At the PBE (216 sites) level, NV⁻ in 3C-SiC with side Sn+Sn+Sn at (+2, +2, −2)% strain shows a zero-field splitting parameter D of 1026 MHz, an isotropic ¹³C hyperfine coupling constant A_iso at C1 of 75.1 MHz and a dipolar part b of the ¹³C hyperfine tensor at C1 of 20.7 MHz. According to PBE (216 sites), 3C-SiC:OV⁰ (back atom: Sn) at ε = (−1, −1, +0.5)% has a zero-field splitting parameter D of 1089 MHz, an isotropic ¹³C hyperfine coupling constant A_iso at C1 of 84.3 MHz and a dipolar part b of the ¹³C hyperfine tensor at C1 of 19.8 MHz. According to PBE (216 sites), the negatively charged NV center in diamond with a cap germanium atom and a side silicon atom at a strain of (−1, +2, −1.5)% has a zero-field splitting parameter D of 2176 MHz and a dipolar part b of the ¹³C hyperfine tensor at C1 of 23.1 MHz.